DFT results

We ran HSE06 on an ordinary Ge–Ge bond with additional H in the vicinity of the interface of GeO$_2$ with (001) germanium (model 2) (0.0 Å on the germanium side of interface no. 1) (remark: one site in one model; the passivant doesn't stay bonded at the defect; not checked against measurements) and found that its passivation reaction energy referenced to molecular H$_2$ (E$_F$ at Ge mid-gap, negative = exothermic) is -0.03 eV.
When sulfur substituting for silicon with added hydrogen close to the interface between Si$_4$O$_5$N$_2$ and Si(001) (2.9 Å on the silicon side of interface no. 1) is calculated with HSE06 (remark: one site in one model; not checked against measurements), the passivation reaction energy referenced to molecular H$_2$ (E$_F$ at Si mid-gap, negative = exothermic) is -0.68 eV.
When near-interface C_O plus H in an a-HfO$_2$/a-InGaZnO$_4$ stack (d$_{int}$ = 3.1 Å (in a-InGaZnO$_4$, from interface #1)) is calculated with r²SCAN (remark: one site in one model; includes a wider rearrangement of the stack; an unsure charge correction; the passivant doesn't stay bonded at the defect; its depth differs with its charge; not checked against measurements), the ΔE$_{pass}$ relative to H$_2$ molecules, E$_F$ at mid-gap of a-InGaZnO$_4$ (negative = exothermic) is -1.91 eV.
We ran r²SCAN on an N dangling bond back-bonded to two Si with H added, near the interface of Si$_3$N$_4$ with the polar faces of GaN (depth 4.6 Å in a-Si$_3$N$_4$ from interface 2 with the N face (000$\bar{1}$) of GaN) (remark: one site in one model; a lower structure may be missing; not checked against measurements) and found that its energy of reaction for passivation, with the atomic chemical potential fixed by H$_2$ molecules and E$_F$ at the centre of the GaN band gap (negative if energy is released) is -1.95 eV.
We ran HISS on a V_O–H complex near the Si(001)/SiO$_2$ interface (0.3 Å on the silicon side of interface no. 1) (remark: one site in one model; not checked against measurements) and found that its passivation reaction energy referenced to molecular H$_2$ (E$_F$ at Si mid-gap, negative = exothermic) is 0.86 eV.
When an O vacancy with added 2 H near the interface of amorphous HfO2 on amorphous Al2O3 (0.1 Å into the amorphous Al2O3 from interface 1) is calculated with HSE06 (remark: one site in one model; the defect moves or rebonds away from this site; a lower structure may be missing; the passivant doesn't stay bonded at the defect; its depth differs with its charge; not checked against measurements), the ΔE$_{pass}$ relative to H$_2$ molecules, E$_F$ at mid-gap of a-HfO$_2$ (negative = exothermic) is 0.16 eV.
When an N dangling bond (backed by two Si and one Ga) with added H near the interface of Si3N4 on the polar faces of Al0.25Ga0.75N (1.1 Å into the amorphous Si3N4 from interface 1, the metal face, (0001), of Al0.25Ga0.75N against Si3N4) is calculated with r²SCAN (remark: one site in one model; a lower structure may be missing; not checked against measurements), the energy of reaction for passivation, with the atomic chemical potential fixed by H$_2$ molecules and E$_F$ at the centre of the Al$_{0.25}$Ga$_{0.75}$N band gap (negative if energy is released) is -1.58 eV.
We ran HISS on near-interface Ge_Zn plus H in an a-HfO$_2$/a-InGaZn$_4$O$_7$ stack (d$_{int}$ = 1.7 Å (in a-InGaZn$_4$O$_7$, from interface #1)) (remark: one site in one model; not checked against measurements) and found that its ΔE$_{pass}$ relative to H$_2$ molecules, E$_F$ at mid-gap of a-InGaZn$_4$O$_7$ (negative = exothermic) is -2.11 eV.
We ran HISS on an O vacancy with added 2 H near the interface of amorphous Al2O3 on amorphous SiO2 (5.2 Å into the amorphous Al2O3 from interface 1) (remark: one site in one model; a nearby site is lower; a lower state of another sort isn't counted; includes a wider rearrangement of the stack; a lower structure may be missing; not checked against measurements) and found that its ΔE$_{pass}$ relative to H$_2$ molecules, E$_F$ at mid-gap of a-Al$_2$O$_3$ (negative = exothermic) is -1.45 eV.
When a Si dangling bond (backed by one Ge, one O and one Si) with added H near the interface of SiO2 on Si0.5Ge0.5(001) strained to Si (depth in Si$_{0.5}$Ge$_{0.5}$ = 0.7 Å, relative to interface 2) is calculated with r²SCAN (remark: one site in one model; a lower structure may be missing; the same calculation in HSE06 missed its lab check), the energy of reaction for passivation, with the atomic chemical potential fixed by H$_2$ molecules and E$_F$ at the centre of the Si$_{0.5}$Ge$_{0.5}$ band gap (negative if energy is released) is -1.01 eV.
When a C dangling bond with three Si neighbors and an added H atom near the polar 4H-SiC/SiO$_2$ interface in model 3 (d = 0.9 Å into 4H-SiC, interface 2: SiO$_2$/C-face 4H-SiC(000$\bar{1}$)) is calculated with r²SCAN (remark: one site in one model; a lower structure may be missing; the same calculation in HSE06 missed its lab check), the ΔE$_r$ for passivation at E$_F$ = (E$_c$ + E$_v$)/2 of 4H-SiC (atoms exchanged with H$_2$ molecules, negative = exothermic) is -2.10 eV.
We ran HSE06 on nitrogen substituting for silicon with added hydrogen close to the interface between Si$_3$N$_4$ and Si(001) (4.3 Å on the silicon side of interface no. 1) (remark: one site in one model; the passivant doesn't stay bonded at the defect; not checked against measurements) and found that its passivation reaction energy referenced to molecular H$_2$ (E$_F$ at Si mid-gap, negative = exothermic) is -0.15 eV.